Computed values

Within r2SCAN+rVV10, the reaction Si2H6(g) → Si2H5* + H* (dissociative adsorption) at the two atoms of one dimer (bare Ge and bare Ge) on clean Ge-terminated Si(001)-(2×1) (2.36 nm² cell) (remark: this method missed its lab check on barriers) is found to have an activation barrier (from the adsorbed state) of 0.50 eV, a transition-state energy (relative to the separated reactants) of -0.07 eV, a reverse barrier of 1.77 eV and an overall barrier (largest rise from any state to a later one) of 0.50 eV.